formula, space group, case, functional, remark, result
TiC, Fm-3m, S trapped at a vacancy of C, RPBE on rescaled r2SCAN geometries, "not checked against measurements; the lowest interstitial has a host atom off its site, which may take a high barrier to reach; in the undisturbed crystal it would dissolve less, bind to vacancies much more strongly and perhaps move faster", log10 of the vacancy concentration per host atom required to trap 50% of the S at 100 °C -47.0; log10 of the vacancy concentration per host atom required to trap 50% of the S at 400 °C -25.5; log10 of the vacancy concentration per host atom required to trap 50% of the S at 800 °C -15.5
chlorine-covered germanium (001) 2×1 surface, -, "reaction GeH4(g) + Cl* → GeH3* + HCl(g) (exchange with a surface group; the two bonds swap partners) at a surface Sn atom next to Ge, surface supercell of 2.56 nm²", ωB97M-V//r2SCAN+rVV10 with a CCSD(T) cluster correction, not checked against measurements, "activation energy from the adsorbed state 1.69 eV; ETS − E(separated reactants) 1.48 eV; reverse barrier from the adsorbed products 1.67 eV; overall barrier height, largest energy difference between any state and a later, higher one, counting desorption 1.69 eV"
amorphous In-Ga-Zn-O (In:Ga:Zn = 1:4:1), -, "O atom (bonded to 1 In, 1 Ga and 2 Zn; 3.96 Å from the defect) at an O vacancy holding one H (charge +1; as H on metal; the missing O was bonded to 1 In, 1 Ga and 1 Zn; nearest metals Ga at 1.9 Å, In at 2.1 Å, Zn at 2.2 Å, Ga at 3.5 Å and Zn at 3.6 Å)", LAK on r2SCAN geometries, such values missed their lab check; a learned potential made the glass, ¹⁷O quadrupolar coupling constant C_Q -1.86 MHz
aqueous cleavage of the Si-B bond of Si(OH)3-BH3⁻ (a cluster model of boron-doped silicon) by F⁻, -, "explicit solvation by 3 further H2O, 1 mol dm⁻³ etchant, direct mechanism involving no adduct, as an alternative to the lowest route found", PBE0-D3(BJ)/SMD//B3LYP-D4, this method missed its lab check; continuum solvation is poor at so high a charge, ΔG‡ at 25 °C (maximum rise in G from the reactants or any prior minimum) 142.3 kJ mol⁻¹
solid In2(C4H7O3)2(Me)4 (C4H7O3 has SMILES COC(=O)C(C)[O-]), -, "molecular crystal, space group P1, 1 formula unit per primitive cell", r2SCAN+rVV10//rev-vdW-DF2, the same calculation in rev-vdW-DF2 missed its lab check on differences between like compounds; melting and decomposition are ignored; a very soft mode may overstate the entropy and pressure, log10 of the vapor pressure in Pa at 25 °C -2.3; log10 of the vapor pressure in Pa at 75 °C 0.9; log10 of the vapor pressure in Pa at 125 °C 3.3; T_sub at a vapor pressure of 1 Torr 372 K
reaction Hf(CH3O)(MeCp)2(NH)* → Hf(MeCp)2(NH)* + CH3O* on Hf/N-terminated HfN(100), -, -, harmonic transition-state theory on r2SCAN+rVV10//rev-vdW-DF2, "the same calculation in rev-vdW-DF2 missed its lab check on barriers; the barrier may be too low, as DFT didn't follow the whole path", lg(k_fwd/s⁻¹) at 200 °C -1.2; lg(k_fwd/s⁻¹) at 300 °C 1.2; lg(k_fwd/s⁻¹) at 400 °C 3.0
C-type yttrium oxide, -, "Y-site Sb, ground-state structure at each charge state q", DFT (r2SCAN), not checked against measurements, "defect relaxation volume in charge state +2 at EF = E_VBM -8.8 Å3; relaxation volume for q = +2, EF at the CBM -0.1 Å3; formation energy shift per percent of tensile biaxial (001) strain, q = +2, at EF = EV 81 meV/%; dE_f/dε for uniaxial stress ∥ [110] (ε > 0 in tension, q = +2, EF = E_VBM, min. over orientations) 22 meV/%; max ∂E_form/∂ε for [110] uniaxial stress, tension positive, maximum taken over orientations, charge state q = +2, εF = VBM 43 meV/%"
first intermediate on the H₃O⁺ acid-hydrolysis route for aqueous cleavage of the Ge–O bond of Ge(OH)₃–OGe(OH)₃ (cluster model of GeO₂), -, "6 further explicit waters, etchant at 1 mol/L, associative path; at this point: adduct", B3LYP-D4/C-PCM, -, Ge-O bond distance (bond to the leaving group) 1.781 Å
α-cristobalite SiO₂(101) slab bearing 4.9 single silanols (≡Si-OH) per square nanometer of surface, -, "band of the Si-O stretch of OH bonded to Si (the higher in wavenumber of 2 such; one mode per cell) at the reacting site before the step Zn-O-H* + Hf(NMe2)4 → Zn-O-Hf(NMe2)3* + HNMe2 (earlier: ZnMe2 binds at O-H and loses Me as CH4, then H2O replaces the grafted group's Me with OH, releasing CH4), simulation cell of 1.6 nm²", r2SCAN+rVV10, not checked against measurements, IR intensity per cell with the field normal to the surface 77 km/mol
N₂H₄ adsorbed on the Rh(211) surface with 1.7 preadsorbed acetylacetonate ligands per nm², -, "1.78 nm² cell, acac: acetylacetonate", RPBE//rev-vdW-DF2, the same calculation in rev-vdW-DF2 missed its lab check on clean surfaces; the clean surface's cell may differ in width, change in adsorption energy relative to the clean surface (positive = weaker binding) 0.15 eV
"V-doped SiGe (F-43m, 6.25% of Si sites substituted, 1.5×10²¹ cm⁻³)", -, "chemically ordered alloy, periodic neutral impurities, r2SCAN lattice of the undoped host, spin-orbit coupling neglected", HSE06 on r2SCAN geometries, not checked against measurements; its carriers are neither clearly free nor bound, ΔEC on doping (host-core aligned) 0.046 eV; remaining spectral weight at the bottom of the conduction band 66 %; V character at the bottom of the conduction band 17 %
wurtzite ZnO, P63mc, "Ga on Zn's site next to a vacancy of Zn, net spin 1 μB at charge 0 and 0 μB at charge -1", DD-r2SCAN, such values missed their lab check, PL band width W(0 K) for electron capture by the 0 state 0.47 eV
diamond cubic Si, Fd-3m, "Bi on Si's site next to a vacancy of Si, in its lowest form at each charge", hybrid DFT (HSE06), the spin is unsure; a charge isn't stable at this strain, "formation energy shift for q = +1 at EF = EV under -2% in-plane biaxial strain on (001), energetically preferred orientation -12 meV"
wurtzite AlN with Ca on 16.7% of the cation sites and Ti on 16.7% of the cation sites, -, "(0001) film at +1% biaxial strain, one quasi-random Al32Ca8Ti8N48 cell, uniform polarization reversal through the layered hexagonal structure", r2SCAN+rVV10, this method missed its lab check; real films switch at far lower fields, "theoretical intrinsic coercivity from the steepest slope of the polarization-reversal path, forward 26.9 MV/cm; ideal coercive field from the steepest point of the switching energy profile, backward 25.2 MV/cm"
MoN (molybdenum mononitride), No. 62, "vacancy-mediated migration of Ga, on the Mo site, paired with a V_Mo, axes b < c < a", RPBE on r2SCAN geometries, "the same calculation in r2SCAN missed its lab check; the perfect host can distort, which makes this less sure; a structure wasn't relaxed in its final electronic state", diffusion activation energy at constant vacancy concentration 2.42 eV
monoclinic gallium oxide, -, "Fe-S pair (Fe_Ga–S_O), charge +2, spin 5/2, on the O site with 3 Ga at a mean 1.91 Å and the Ga site with 6 O at a mean 2.00 Å, about C1 symmetry, nucleus: O with 2 Ga at 1.84 to 1.96 Å and 1 Fe at 1.94 Å, 1.94 Å from the atom with the most spin", hybrid DFT (HSE06), -, isotropic hyperfine interaction with the oxygen-17 nucleus -14.0 MHz; A_dip(¹⁷O) (A∥ = A_iso + 2A_dip) -2.48 MHz; CQ(¹⁷O) 4.54 MHz; asymmetry parameter of the electric-field-gradient (EFG) tensor 0.70; spin density integrated over the atom's Voronoi cell 0.145 electrons; spin-up minus spin-down s occupation in the atom's PAW sphere 0.009 electrons
monoclinic hafnium oxide, -, "Zr-F pair (Zr_Hf–Fᵢ), charge -1, atom: O with 2 Hf at 2.06 to 2.12 Å, 1 Zr at 2.10 Å, 1 F at 2.26 Å and 2 O at 2.46 to 2.65 Å, 2.1 Å from the defect", HSE06 ΔSCF on r2SCAN geometries, such values missed their lab check, O 1s XPS chemical shift vs. the equivalent site in the defect-free crystal -0.61 eV; O 1s XPS chemical shift vs. the mean of all oxygen sites in the defect-free crystal -0.87 eV
amorphous ternary oxide containing indium and gallium in a mole ratio of 2 to 1, -, "O atom (bonded to 2 In and 1 Ga at 1.83 to 2.20 Å), pristine structure from quench run 7", r2SCAN with semicore states, such values missed their lab check; a learned potential made the glass, ¹⁷O quadrupolar coupling constant C_Q 4.70 MHz
"a 4-atom Mn cluster on bare CoSi2(111), ending in a Si-Co-Si trilayer", -, unreacted with the surface, r2SCAN+rVV10, this method missed its lab check; the flat form isn't level, "total energy difference, heaped or upright configuration minus flat-lying configuration 3.58 eV"
hexagonal gallium nitride, -, "Mn-Sc pair (Mn_Ga–Sc_Ga), charge 0, spin 2, about Cs symmetry, nucleus: Mn with 4 N at 1.92 to 2.04 Å, part of the defect and with the most spin", PBEsol on HSE06 geometries, -, spin density integrated over the atom's Voronoi cell 3.515 electrons
B1 magnesium oxide, -, "N-vacancy pair (N_O–V_O), defect charge 0, electron spin 1/2, point symmetry close to C_2v", PBEsol on HSE06 geometries, -, total spin population on the Mg atoms 0.72 electrons; total spin population on the N atoms 0.06 electrons; total spin population on the O atoms 0.22 electrons
Al₃InP₄, No. 215, "Ar at an interstitial site, atomically ordered alloy", hybrid DFT (HSE06), the carriers may be the host's own; a lower state may be missing; this method missed its lab check, most positive stable charge state 2 e; lowest stable charge state 0.00 e
InGaZnO₄ (IGZO), No. 10, "Ga-site W, Ga and Zn ordered in rows, charge +2, spin 1/2, about Cs symmetry, nucleus: In with 6 O at 2.12 to 2.29 Å, 3.69 Å from the atom with the most spin, mean of 2 alike", r2SCAN on HSE06 geometries, sensitive to the k-mesh, spin density integrated over the atom's Voronoi cell 0.003 electrons
wurtzite aluminum nitride, -, "Al-site Ir, q = -1, S = 3/2, approximately C_3v symmetry", PBEsol on HSE06 geometries, -, total spin population on the Al atoms 0.30 electrons; total spin population on the Ir atoms 1.72 electrons; total spin population on the N atoms 0.98 electrons
amorphous ternary oxide containing gallium and zinc in a mole ratio of 2 to 1, -, "Zn atom (bonded to 4 O; 3.86 Å from the defect) at an O vacancy (charge +2; the missing O was bonded to 3 Ga; nearest metals Ga at 2.0 Å, Ga at 2.5 Å, Ga at 3.1 Å, Ga at 3.5 Å and Ga at 3.5 Å)", DFT (r2SCAN), "not checked against measurements; a learned potential made the glass; without the cell's charged background, about 0.2 eV higher per unit of positive charge; with the core hole its sign may differ", Zn 1s BE shift (initial state only) vs. mean Zn BE of the defect-free film 0.23 eV; initial-state zinc 1s core-electron binding energy minus that of the same atom without the defect -0.04 eV
"Ge(100)(2×1) with 0.5 ML OH and 0.5 ML H paired on each dimer, with OH confined to one side of the row", -, "C atom (in C9H21O3Ti; bonded to H, O and 2 C; one of 3 alike) of the adsorbed product of the step O-H* + Ti(OiPr)4 → O-Ti(OiPr)3* + iPrOH, adsorbed at an areal density of 0.78/nm²", HSE06 ΔSCF on r2SCAN+rVV10 geometries, "its lab check passed, but had no case like this; the product may have lower forms", binding energy Eb of the carbon 1s level with respect to the vacuum level of the surface without adsorbates (calibrated to one measured line) 291.33 eV
amorphous ternary oxide containing gallium and zinc in a mole ratio of 1 to 5, -, "O atom (bonded to 4 Zn at 1.86 to 2.16 Å), pristine structure from quench run 5", LAK on r2SCAN geometries, such values missed their lab check; a learned potential made the glass, ¹⁷O quadrupolar coupling constant C_Q 3.01 MHz
"Si(CH₃)₃–NHSiH₃ + H2O (aqueous Si–N cleavage assisted by NH₃, SiCN cluster model)", -, "explicit solvation by 3 further H2O, 1 mol dm⁻³ etchant, direct mechanism involving no adduct, as an alternative to the lowest route found", ωB97M-V/C-PCM//B3LYP-D4, this method missed its lab check; ωB97M-V's Si-N barriers are far below those from measured etch rates, ΔG‡ at 25 °C (maximum rise in G from the reactants or any prior minimum) 134.1 kJ mol⁻¹
"(110) surface of molybdenum, initially bare, with 3.6 nitrogen atoms added per square nanometer", -, "recoil ejection of N from the surface, topmost N, bonded to 3 Mo atoms of the slab, initial velocity along the outward normal, 0.84 nm² supercell, T = 0 K", DFT (r2SCAN), this method missed its lab check on differences between elements' cohesive energies, single-point removal energy of neutral N with no geometry optimization 6.92 eV
wurtzite AlN with Si on 8.33% of the cation sites and C on 8.33% of the anion sites, -, "stress-free, one quasi-random Al44Si4C4N44 cell, lowest unconstrained path found for polarization reversal in 48 formula units", HSE06 on r2SCAN+rVV10 geometries, -, calculated band-gap energy (at the transition state) 4.56 eV
β-Si3N4(0001) with 6.0 NH2 and 6.0 NH per nm², -, "C atom (in C4H10O2Sb; bonded to 3 H and C; one of 2 alike) of the adsorbed product of the step N-H* + Sb(OEt)3 → N-Sb(OEt)2* + EtOH, coverage 0.67 per nm²", PBEsol ΔSCF on r2SCAN+rVV10 geometries, "its lab check passed, but had no case like this; the product may have lower forms; less sure, as electrons probably drifted into a level that the hole pulls down", binding energy Eb of the carbon 1s level with respect to the vacuum level of the surface without adsorbates (calibrated to one measured line) 289.16 eV
HCOOH* → HCOO* + H* on Ru(0001) at a DMPD precoverage of 1.3 nm⁻², -, "1.59 nm² cell, dmpd: 2,4-dimethylpentadienyl", r2SCAN+rVV10//rev-vdW-DF2, not checked against measurements, energy of reaction with all species adsorbed separately -1.38 eV